Simulation summary

When N occupying the oxygen site in underdense a-InGaZnO4 (ρ = 5.53 g cm⁻³) (in place of an O atom that had two Zn neighbors at 1.84 and 1.87 Å and one In neighbor at 2.11 Å) is calculated with HISS (remark: a learned potential made the glass; not checked against measurements, and a related check on crystals missed; a single hole may be bound too weakly; one site in one model; may include the glass's own relaxation), the E_CBM - E(+/0) is 1.25 eV, the E_CBM - E(0/-) is 0.94 eV, the E(+/0) - E_VBM is 2.31 eV and the E(0/-) - E_VBM is 2.62 eV.
When CH2CCH2 on the mixed aluminum/rhodium-terminated RhAl (110) surface is calculated with rev-vdW-DF2, the smallest bond length between C of the adsorbate and Rh of the surface is 2.19 Å, the smallest bond length between C of the adsorbate and Al of the surface is 2.00 Å, the intra-adsorbate C–H bond length is 1.10 Å and the intramolecular C–C bond length of the adsorbed species is 1.44 Å.